Calculated properties

PBE0-D3(BJ)//ωB97X-D3(BJ) predicts that gaseous RhOCl(PF3) (remark: the singlet is spin-contaminated, so the true gap may be twice this) has an energy of the singlet relative to the triplet of 25.6 kJ/mol. ωB97M-V//ωB97X-D3(BJ) gives gaseous WCp2 (remark: the singlet is spin-contaminated, so the true gap may be twice this; strong spin-orbit coupling is left out) an energy of the singlet relative to the triplet of 17.7 kJ/mol. ωB97M-V//ωB97X-D3(BJ) predicts that gaseous MoO2 (remark: the singlet is spin-contaminated, so the true gap may be twice this) has an energy of the singlet relative to the triplet of 23.1 kJ/mol. PW6B95-D3(BJ)//ωB97X-D3(BJ) gives gaseous ReHCl4 (remark: the singlet is spin-contaminated, so the true gap may be twice this; strong spin-orbit coupling is left out) an energy of the singlet relative to the triplet of 27.7 kJ/mol. PBE0-D3(BJ)//ωB97X-D3(BJ) predicts that gaseous Mo(CH3N(CH3)NH)Cl3 (remark: the singlet is spin-contaminated, so the true gap may be twice this) has an energy of the singlet relative to the triplet of 35.4 kJ/mol. ωB97M-V//ωB97X-D3(BJ) predicts that gaseous Co(OSi(OH)3)(CO)2 has an energy of the singlet relative to the triplet of 39.2 kJ/mol. r2SCAN-D4//ωB97X-D3(BJ) predicts that gaseous Ru(OH)2F4 (remark: the singlet is spin-contaminated, so the true gap may be twice this; spin-contaminated) has an energy of the singlet relative to the triplet of 12.9 kJ/mol. r2SCAN-D4//ωB97X-D3(BJ) gives gaseous W(NH2O)(OH)Cl2 (remark: the singlet is spin-contaminated, so the true gap may be twice this; strong spin-orbit coupling is left out) an energy of the singlet relative to the triplet of 33.8 kJ/mol.